In6P4SbAs [Cm]; GGA-PBEsol; energy of mixing ΔE_mix (reference states: In3P2As and In3P2Sb, both in space group Imm2): 3.495 meV/atom